Calculated properties

* O₄SiTi (space group Pmn2₁, no. 31): PBEsol static dielectric constant κ 42.1; vs lab value: Ti0.5Si0.5O2 (alloy): static permittivity = 23 (sol-gel film calcined at 600 C, 0.5 kHz to 13 MHz, approximate)
* matlockite (PbFCl) (space group P4/nmm): MACE-MPA-0 (machine-learned potential) lowest ω_opt(Γ) (< 0 if imaginary) 33.77 cm-1
* S₅TaV (space group I4mm, no. 107), at 4 GPa: r2SCAN density of states within about 0.2 eV of the Fermi energy 0.502 states/eV per atom
* Mo₂ReS₅Se, sheet: LDA calculated energy gap 0.00 eV
* half-Heusler CoSbTi (space group F4̄3m, no. 216), at 2 GPa: B3LYP calculated energy gap 1.98 eV
* ordered AlP₀.₅As₀.₅ (space group P4̄m2, no. 115): MS2 (remark: without LO-TO splitting) highest-frequency Γ mode without LO–TO splitting 429 cm-1
* Co₂In₉K (space group P6/mmm, no. 191), at 0.5 GPa: vdW-DF calculated energy gap 0.00 eV
* AlHf₃NbSi₃ (space group Pm, no. 6): PET-OMAD-S (machine-learned potential) (remark: without LO-TO splitting) highest-frequency Γ mode without LO–TO splitting 430 cm-1
* Ag₂NbO₆V (space group Fm3̄m, no. 225): r2SCAN formation energy from the elements -1.90 eV atom⁻¹
* F₃Y (space group Fm3̄m, no. 225), on the lattice of BiF3: GW (G₀W₀@PBE) calculated energy gap 8.43 eV
* Ga₂Sb₃Tl (space group I4̄m2, no. 119): LDA density of states within about 0.2 eV of the Fermi energy 0.039 states/eV per atom
* Br₅CsPbSn (space group Fmmm, no. 69): PBE calculated minimum direct band gap 2.698 eV
* ZrTiO4 (space group Cmmm), -2% biaxial strain in the (001) plane: PET-MAD-S 1.6 (machine-learned potential) mean atomic volume 11.3 Å^3/atom
* delafossite CuRhO2 (space group R-3m), +1.6% uniaxial strain along [1-100], other dimensions held: PET-OMAD-S (machine-learned potential) elastic strain energy 1.912 meV per atom, longitudinal stress in uniaxial tension (+) or compression (−) 3.274 GPa
* Cd₄Hg₄S₇Se (space group Pm, no. 6), +1% biaxial strain in the (001) plane: PBEsol elastic strain energy 1.200 meV per atom, average in-plane normal stress (+ tensile, − compressive) 0.772 GPa
* AuNi₃ (space group Imm2, no. 44), +1% biaxial strain in the (010) plane: MACE-MPA-0 (machine-learned potential) mean atomic volume 13.0 Å^3/atom